Q: What does rev-vdW-DF2 give for the reaction CH3CH2OH* → CH2CH2OH* + H* on Ru(0001) precovered with 1.3 cod per nm² (1.59 nm² cell, cod: 1,5-cyclooctadiene) (remark: this method missed its lab check on clean surfaces' barriers; any barrier to entering the layer is left out)?
A: The energy of the transition state relative to the gas-phase reactant is -0.03 eV.